First-principles data

At the DFT-PBEsol level, K2ClBr (C2/m) (+6.75% shear strain between [100] and [010]) shows a mean distance to the nearest neighbour of 3.083 Å, a shortest distance from K to its first shell of neighbours of 3.043 Å and a longest distance from K to its first shell of neighbours of 3.353 Å. At the DFT-PBEsol level, Mg3Cd3S5Se (P3m1) (using the Mg3Zn3S5Se cell parameters) shows a hole mass (harmonic mean over directions) of 0.438 m_e. At the DFT-PBE level, Co4GeSi3 (Pm) (using the Pt4GeSi3 cell parameters) shows a density of states within about 0.2 eV of the Fermi level of 0.840 states/eV per atom. In experiments on unstrained SiC (phase not stated), the static permittivity is 9.7 (298 K). According to DFT-PBEsol, SiC (P3m1) (under uniaxial strain of +2% in the [0001] direction) has a static permittivity of 11. At the DFT-r2SCAN level, WMoSiN (Pmm2) shows a computed band gap of 0.0 eV. At the PBE+D3(BJ) level, AuGaS2 (P-6m2) shows a volume of 23 Å³ per atom. At the HSE06@PBE level, thortveitite-type Cd2As2O7 ((001) in-plane biaxial strain of +1.5%) shows a computed smallest direct gap of 3.588 eV. At the PET-MAD-S 1.6 (machine-learned potential) level, WMo2 (P-3m1) ((0001) in-plane biaxial strain of -1%) (remark: without LO-TO splitting) shows a top optical phonon of 203 cm⁻¹.